DFT results

Task: estimate the r2SCAN meta-GGA result for F on O's site next to Si on Hf's site in monoclinic HfO2 (P21/c) (charge -1, on the O site with 4 Hf at 2.14 to 2.25 Å) (remark: such values missed their lab check, which had only other elements; the frozen core may make Hf's shifts 10 to 20% too large).
Answer: initial-state chemical shift of the Hf 4f binding energy with respect to the defect-free host, averaged over 2 atoms located 2.9 Å from the center of the defect -0.07 eV, Hf 4f EB(defective) − EB(pristine) in the initial-state picture for an atom 3.1 Å from the defect centre -0.11 eV, Hf 4f EB(defective) − EB(pristine) in the initial-state picture for an atom 3.8 Å from the defect centre -0.39 eV, initial-state Hf 4f core-level binding-energy shift relative to the perfect crystal (single atom 3.9 Å from the defect center, lower value of the 2 inequivalent sites at that distance) -0.33 eV, initial-state ΔEB(Hf 4f) w.r.t. perfect crystal (one atom at r = 3.9 Å from defect center, higher-valued of 2 site types at this r) -0.13 eV and Hf 4f EB(defective) − EB(pristine) in the initial-state picture for an atom 4.1 Å from the defect centre -0.36 eV